First-principles data

aminated m-HfO2(001) holding bridging NH2 and bridging OH at 3.8 and 3.8 per nm² respectively, recoil ejection of Hf from the surface, θ = 0° kick along the outward normal to Hf, anchored by 5 Hf-O and 1 Hf-N bonds, 2.15 Å below the highest atom, 1.06 nm² cell, 0 K by r2SCAN molecular dynamics (remark: not checked against measurements) → outward kinetic energy left to the HfO(NH2)(OH) once it has escaped (estimated after a recoil of 19.91 eV) 7.36 eV, outward kinetic energy left to the HfO(NH2)(OH) once it has escaped (estimated after a recoil of 33.18 eV) 18.96 eV